GaBP₂ (P-4m2), (110) biaxial strain, ε = +2.4%; GGA-PBEsol; energy relative to the unstrained cell 11.70 meV/atom; mean in-plane stress, positive in tension 4.938 GPa
2H-aluminum nitride, (11-20) in-plane biaxial strain of -2.25%, no out-of-plane cell relaxation; GGA-PBEsol; energy relative to the unstrained cell 16.49 meV/atom; mean in-plane stress, positive in tension -11.47 GPa
Cs₄AuHCl₂ (P2/m), +1.5% [010] uniaxial strain; GGA-PBEsol; energy relative to the unstrained cell 0.309 meV/atom; uniaxial stress, positive in tension 0.165 GPa
Al₃NP₂ (P-4m2), +3% [001] uniaxial strain; PET-MAD-S 1.6 (machine-learned potential); energy relative to the unstrained cell 5.030 meV/atom; uniaxial stress, positive in tension 3.394 GPa
magnesium telluride (F-43m), +1.2% [110] uniaxial strain; DFT-LDA; energy relative to the unstrained cell 0.450 meV/atom; uniaxial stress, positive in tension 0.407 GPa
ordered Mg₀.₂Hg₀.₈S₀.₂Te₀.₈ (I-4m2), (001) in-plane biaxial strain of +1.5%, no out-of-plane cell relaxation; GGA-PBEsol; energy relative to the unstrained cell 4.079 meV/atom; mean in-plane stress, positive in tension 1.304 GPa
Cu2ScAlSe4 (I-42m), +1.5% biaxial strain in the (001) plane; r²SCAN+D3(BJ)+SOC; energy relative to the unstrained cell 2.203 meV/atom; mean in-plane stress, positive in tension 1.041 GPa
B2 CoFe (Pm-3m), -2% biaxial strain in the (111) plane; EAM (force field); energy relative to the unstrained cell 12.03 meV/atom; mean in-plane stress, positive in tension -8.721 GPa